DFT results

compound & space group & method & Fermi-level density of states [per eV per atom] \\
\hline
tetragonal Ca$_{2}$Ni$_{3}$PdGe$_{4}$ & P-4m2, No. 115 & r2SCAN & 0.52 \\
trigonal SrYPd$_{2}$Ga$_{2}$ & P-3m1, No. 164 & r2SCAN & 0.59 \\
orthorhombic TiSnBi & Fddd, No. 70 & r2SCAN & 0.55 \\
tetragonal Ba$_{2}$Au$_{5}$Ga & I4mm, No. 107 & r2SCAN & 0.38 \\
monoclinic Ca$_{6}$Au$_{3}$N & P2$_{1}$/c, No. 14 & r2SCAN & 0.38 \\
Mn12SiP3 & P1 & r2SCAN & 0.61 \\
monoclinic LaCeCuS$_{4}$ & P2$_{1}$/m, No. 11 & r2SCAN & 0.34 \\
hexagonal Sc$_{3}$CuGa$_{3}$Ge$_{2}$ & P-62m, No. 189 & r2SCAN & 0.39 \\